Simulation summary

Mg3CdTe4 (P-43m), C on Te's site, an ordered alloy
functional: DD-RSH-CAM
remark: this charge state isn't settled
C–Mg nearest-neighbour bond length for charge 0: 2.30 Å
C off-site displacement, q = 0: 0.05 Å
C–Mg nearest-neighbour bond length for charge -1: 2.17 Å
C off-site displacement, q = -1: 0.05 Å
C–Mg nearest-neighbour bond length for charge -2: 2.08 Å
C off-site displacement, q = -2: 0.14 Å